Simulation summary

Calculations on the second intermediate in the cleavage of the Ge–Si bond of the SiGe cluster model Ge(SiH<sub>3</sub>)(OH)F-SiH<sub>3</sub> by OH⁻ in aqueous solution (3 further explicit waters, etchant at 1 mol/L, associative path; at this point: with the bond broken and a new group on the center) with B3LYP-D4/C-PCM yield a Ge-Si distance (bond to the leaving group) of 4.099 Å.

With B3LYP-D4/C-PCM, we obtain for the intermediate (local minimum) of Ge-Si bond breaking in GeH<sub>2</sub>(SiH<sub>3</sub>)-SiH<sub>3</sub> (SiGe cluster model) by HF and H<sub>3</sub>O⁺ in water (3 further explicit waters, etchant at 1 mol/L, its parts already together, dissociative path; at this point: with the bond broken and nothing in its place) a Ge-Si distance (bond to the leaving group) of 3.037 Å.

Calculations on the second transition state in the aqueous cleavage of the Ge-Si bond of Ge(OH)3-SiH3 (a cluster model of SiGe) by F⁻ with NH4⁺ (3 further explicit waters, etchant at 1 mol/L, its parts already together, associative path; at this point: Ge-Si breaks and H transfer) with B3LYP-D4/C-PCM yield a Ge-Si distance (bond to the leaving group) of 3.524 Å and a magnitude of the imaginary frequency of 76 cm-1.

Calculations on the third transition state for hydrolysis of the Ge-Si bond of GeH(SiH<sub>3</sub>)(OH)-SiH<sub>3</sub>, a cluster model of SiGe, by water assisted by NH<sub>3</sub> in aqueous solution (3 further explicit waters, etchant at 1 mol/L, associative path; at this point: H transfer) with B3LYP-D4/C-PCM yield a Ge-Si distance (bond to the leaving group) of 4.142 Å and a magnitude of the imaginary frequency of 1147 cm-1.

With B3LYP-D4/C-PCM, we obtain for the second transition state for Ge–Si bond breaking in aqueous SiGe etching by H2O with the aid of H<sub>3</sub>PO<sub>4</sub> (cluster model GeH<sub>2</sub>(OH)-SiH<sub>3</sub>) (3 further explicit waters, etchant at 1 mol/L, direct path with no adduct; at this point: 3 H transfers) a Ge-Si distance (bond to the leaving group) of 6.221 Å and a magnitude of the imaginary frequency of 653 cm-1.

Calculations on the second TS in the oxidation of the Ge-Si linkage of the GeH(OH)<sub>2</sub>-SiH<sub>3</sub> SiGe cluster by H<sub>2</sub>O<sub>2</sub> in aqueous solution (3 further explicit waters, etchant at 1 mol/L, multistep oxidation; at this point: Ge-Si breaks) with B3LYP-D4/C-PCM yield a Ge-Si distance (bond to the leaving group) of 2.811 Å and a magnitude of the imaginary frequency of 70 cm-1.

Calculations on the third transition state in the aqueous cleavage of the Ge-Si bond of Ge(OH)2-Si on an edge of a ten-atom cage cut from silicon and capped with H, as on a (100) face, with Si elsewhere (a cluster model of SiGe) by OH⁻ (3 further explicit waters, etchant at 1 mol/L, associative path; at this point: H transfer) with B3LYP-D4/C-PCM yield a Ge-Si distance (bond to the leaving group) of 4.229 Å and a magnitude of the imaginary frequency of 1616 cm-1.